Within TASK, A-type Y2O3 (P-3m1) is found to have a computed electronic band gap of 5.68 eV. Experimentally, Y2O3 (Ia-3) has a band gap of 5.6 eV (approximate).
Within DD-r2SCANH, NaGaSiO4 (No. 82) is found to have a computed electronic band gap of 8.28 eV.